Computed values

Crystal & Space group & Functional & Atomic volume [Å³/atom] \\
\hline
trigonal Ru3P2 & P-3m1, #164 & r2SCAN & 14 \\
rhombohedral Ba5Al4Si4H6 & R3m, #160 & r2SCAN+rVV10 & 21 \\